Formula & Symmetry & Case & Theory & Remark & Result \\
\hline
amorphous InGaZnO4 (cooled at 270 K/ps) & - & In atom (bonded to 6 O at 2.15 to 2.35 Å), defect-free, quenched sample 5 & r2SCAN with semicore states & such values missed their lab check, which had only other elements; a learned potential made the glass & quadrupole coupling C_Q of ¹¹⁵In -163 MHz \\
bare Si(100) in the p(2×2) buckled-dimer reconstruction & - & Ga atom (in C2H6Ga; bonded to 2 C, and to Si of the surface) of reacted GaMe3 (split into C2H6Ga (on Si) and CH3 (on Si)), adsorption density 0.85 nm⁻² & PBEsol ΔSCF on r2SCAN+rVV10 geometries & not checked against measurements; other products may be lower & core-level Ga 2p3/2 binding-energy shift (relative to Ga bonded to 3 C in gaseous GaMe3) -1.14 eV \\
polar orthorhombic (Pca21) ZrO2 with Ga on 6.25% of the cation sites and F on 3.12% of the anion sites & - & stress-free, one quasi-random Zr30Ga2O62F2 cell, single domain, axis 1 the long one and 3 along the polarization as counted from fluorite & LDA & not checked against measurements & elastic constant C44 76 GPa; elastic constant C55 76 GPa; elastic constant C66 115 GPa \\
wurtzite GaN & P63mc & interstitial Mg, charge +2, no free-carrier scattering, averaged over directions & HSE06 (partly with r2SCAN force constants) + T-matrix and Boltzmann transport & the same calculation in r2SCAN missed its lab check on dopants that give free carriers; the defect's scattering is probably a little low & lattice thermal conductivity at 300 K (1e17 defects/cm³) 238 W/(m K); lattice thermal conductivity at 300 K (1e18 defects/cm³) 234 W/(m K); lattice thermal conductivity at 300 K (1e19 defects/cm³) 203 W/(m K); lattice thermal conductivity at 300 K (1e20 defects/cm³) 125 W/(m K); lattice thermal conductivity at 300 K (1e21 defects/cm³) 58.0 W/(m K) \\
the reaction Ti(CH3)2(Cp)* → Ti(CH3)(Cp)* + CH3* on Si-terminated C49-TiSi2(021) (axes a < c < b) & - & - & harmonic transition-state theory on optB88-vdW//rev-vdW-DF2 & the same calculation in rev-vdW-DF2 missed its lab check on barriers & log10 of the forward rate constant in s⁻¹ (200 °C) 5.4; log10 of the forward rate constant in s⁻¹ (300 °C) 6.6; log10 of the forward rate constant in s⁻¹ (400 °C) 7.5; log10 of the backward rate constant in s⁻¹ (300 °C, per site at unit coverages) -2.8 \\
amorphous indium zinc oxide with an atomic In:Zn ratio of 1:1 & - & In atom (neighbours O at 2.10, 2.15, 2.15, 2.16, 2.28 and 2.31 Å; nearest metal Zn at 2.99 Å; 3.07 Å from the defect) at interstitial H (charge 0; as H on metal; nearest metals Zn at 1.7 Å, Zn at 1.8 Å, In at 3.0 Å, In at 3.1 Å and Zn at 3.2 Å) & HSE06 on r2SCAN geometries & a learned potential made the glass; the structure isn't a minimum in HSE06; this form is never the stable one in HSE06 & net s spin on the atom (in its PAW sphere) -0.002 electrons; net p spin on the atom (in its PAW sphere) -0.002 electrons; net d spin on the atom (in its PAW sphere) 0.000 electrons \\
gas-phase dissociative electron attachment e⁻ + Mo(NtBu)2(NMe2) → Mo(NtBu)2⁻ + NMe2 & - & - & B2GP-PLYP-D3(BJ)//ωB97X-D3(BJ) & not checked against measurements & thermochemical threshold energy at 0 K 2.73 eV \\
bulk solid phase of SrF$_2$ & Fm-3m & etch reaction SrF2(s) + C2H6(g) → SrF(C2H5)(g) + HF(g) & rev-vdW-DF2//r2SCAN+rVV10 & only r2SCAN+rVV10 has a lab check's verdict & overall reaction energy per atom removed 7.03 eV \\